TPSS run on TaNbAl6 (P4/mmm) finished: density of states within about 0.2 eV of the Fermi level = 0.129 states/eV per atom
DFT (r2SCAN) run on LuPrSn₆ (P4/mmm), +0.8% isotropic strain within the (001) plane finished: density of states within about 0.2 eV of the Fermi level = 0.701 states/eV per atom, spin polarisation near the Fermi level = 36.81 %, largest spin moment on one atom = 2.190 μB
rev-vdW-DF2 run on CdZnO2 (P4/mmm) finished: density of states within about 0.2 eV of the Fermi level = 0.081 states/eV per atom
DFT (PBEsol) run on NiCu₃ (R-3m) finished: density of states within about 0.2 eV of the Fermi level = 0.509 states/eV per atom, mean Fermi velocity = 5.480 10⁵ m/s
rVV10 run on SnSbCl (P3m1), at a pressure of 2 GPa (remark: doubtful) finished: density of states within about 0.2 eV of the Fermi level = 0.290 states/eV per atom
DFT (LDA) run on Cs4GaVAs4 (I222), -1.2% biaxial strain in the (010) plane finished: density of states within about 0.2 eV of the Fermi level = 0.232 states/eV per atom, largest spin moment on one atom = 0.125 μB
DFT (PBE) run on layered perovskite Sr₂RuO₄ (I4/mmm) finished: density of states within about 0.2 eV of the Fermi level = 0.483 states/eV per atom, spin polarisation near the Fermi level = 11.33 %, largest spin moment on one atom = 0.208 μB
DFT (PBE) run on LuGdIn2 (Fm-3m) (remark: doubtful) finished: density of states within about 0.2 eV of the Fermi level = 0.703 states/eV per atom, spin polarisation near the Fermi level = -22.39 %
rev-vdW-DF2 run on LuGe2 (Cmmm), +2% biaxial strain in the (100) plane, other dimensions held finished: density of states within about 0.2 eV of the Fermi level = 0.396 states/eV per atom, energy relative to the unstrained cell = 7.237 meV/atom, mean in-plane stress, positive in tension = 2.988 GPa
DFT (LDA) run on TiNbAl6 (C2/m) finished: density of states within about 0.2 eV of the Fermi level = 0.324 states/eV per atom
DFT (PBE) run on Mn₃GeC (Pm-3m) finished: density of states within about 0.2 eV of the Fermi level = 0.674 states/eV per atom, spin polarisation near the Fermi level = -35.44 %, largest spin moment on one atom = 1.012 μB
PBE+D3(BJ) run on AgAlOSe (Pmm2), at a pressure of 1.5 GPa (remark: doubtful) finished: density of states within about 0.2 eV of the Fermi level = 0.282 states/eV per atom
DFT (r2SCAN) run on Au₂PbHfO₄ (P-3m1) (remark: doubtful) finished: density of states within about 0.2 eV of the Fermi level = 0.159 states/eV per atom
WC run on Zr₂Zn (I4/mmm) finished: density of states within about 0.2 eV of the Fermi level = 1.090 states/eV per atom, mean Fermi velocity = 3.285 10⁵ m/s
SCAN run on Ge₂Si₃C₃Sn₂ (P3m1) finished: density of states within about 0.2 eV of the Fermi level = 0.194 states/eV per atom
LAK run on Ba₂HfRuO₆ (P4/mmm), -0.8% isotropic strain within the (001) plane (remark: not the ground state) finished: density of states within about 0.2 eV of the Fermi level = 0.173 states/eV per atom, spin polarisation near the Fermi level = -88.56 %, largest spin moment on one atom = 1.401 μB
DFT (PBEsol) run on Sn₂PbSi₅ (Pm), +2.4% isotropic strain within the (001) plane finished: density of states within about 0.2 eV of the Fermi level = 0.041 states/eV per atom
PBE+D3 run on AgCuS₂ (P2₁/c), -1.2% isotropic strain within the (001) plane finished: density of states within about 0.2 eV of the Fermi level = 0.396 states/eV per atom
DFT (LDA) run on Ta2CrSi6 (C222) finished: density of states within about 0.2 eV of the Fermi level = 0.399 states/eV per atom
DFT (PBEsol) run on SrPb (Cmcm), uniaxial ε_[100] = +2%, ε⊥ = 0 finished: density of states within about 0.2 eV of the Fermi level = 0.436 states/eV per atom, mean Fermi velocity = 4.397 10⁵ m/s, energy relative to the unstrained cell = 2.329 meV/atom, uniaxial stress, positive in tension = 1.121 GPa
DFT (r2SCAN) run on SbB2P3 (P3m1), on the lattice of GaB2P3 finished: density of states within about 0.2 eV of the Fermi level = 0.317 states/eV per atom
DFT (PBEsol) run on LaIr₃Pb₂ (P6/mmm) finished: density of states within about 0.2 eV of the Fermi level = 0.533 states/eV per atom
DFT (PBE) run on TiCoSi (P-62m) finished: density of states within about 0.2 eV of the Fermi level = 0.730 states/eV per atom
DFT (PBEsol) run on Pd₆GeSi₂ (P-6), +1.5% isotropic strain within the (0001) plane (remark: doubtful: the k-mesh, or the interpolation on it, may be too coarse) finished: density of states within about 0.2 eV of the Fermi level = 0.215 states/eV per atom